Crystal; System; Functional; Remark; Electron affinity [eV]
MoSeTe; isolated sheet, bilayer, one layer rotated by 180°, Se directly above Mo; DFT-LDA; doubtful; 3.71
InGaS2; isolated sheet, bilayer, 180° twist, S on top of S; DFT-LDA; doubtful; 4.55
WSSe; isolated sheet, parallel-stacked bilayer with S in the hollow position; LAK; doubtful; 3.18
MoSSe; isolated sheet, bilayer, one layer rotated by 180°, S directly above Mo; DFT-LDA; doubtful; 3.91
GaSe; isolated sheet, 2L, θ = 180°, Se-over-hollow registry; r2SCAN+D3(BJ); -; 3.66
SbGaSe2S; isolated sheet, bilayer, one layer rotated by 180°, Se directly above Sb; DFT-LDA; doubtful; 4.95
Sb2Se2Te; isolated sheet, bilayer, 180° twist, Se on top of Se; PBE+D3(BJ); -; 4.58
PtS2; isolated sheet; PBE+D3(BJ); -; 4.52
SnO2; sheet, two layers, turned 180°, O over Sn; PBE+D3(BJ); doubtful; 5.93
CdF2; isolated sheet; r2SCAN+rVV10; -; 4.76
InSbSe2Te; isolated sheet, bilayer, parallel stacking, Te over In; DFT (r2SCAN); doubtful; 5.80
BiSbSeTe2; isolated sheet, bilayer, one layer rotated by 180°, Te directly above Sb; r2SCAN+D3(BJ); doubtful; 4.37